DFT results

| Formula | Symmetry | System | Functional | Remark | Result | expt. |
|---|---|---|---|---|---|---|
| orthorhombic ordered Ta3Mo0.5W1.5 | Amm2, No. 38 | - | PET-MAD-S 1.6 (machine-learned potential) | without LO-TO splitting | highest phonon wavenumber at q = 0 (without LO–TO splitting) 201 cm⁻¹ | - |
| B2PAs | I-42d | - | HISS | - | calculated minimum direct band gap 2.431 eV | - |
| chi-WCo3 | - | +1.5% biaxial strain parallel to (10-10) | r²SCAN | - | lattice constant c 4.171 Å; density 12.92 g/cm^3; average nearest-neighbor distance 2.479 Å; shortest center-to-vertex distance in the W coordination polyhedron 2.516 Å; maximum distance from W to its first-shell neighbors 2.565 Å; lattice strain perpendicular to the (10-10) planes -0.972 % | unstrained WCo3 (DO19, P63/mmc): a = 5.12, c = 4.12 Å |
| tetragonal Sr4CdS5 | I4/mmm, No. 139 | - | SevenNet-l3i5+D3(BJ) (machine-learned potential) | - | C44 21.09 GPa; ν_VRH 0.275; speed of sound (longitudinal, polycrystalline) 4.832 km s⁻¹; polycrystalline transverse sound velocity 2.693 km s⁻¹; θ_D^el 302.7 K | - |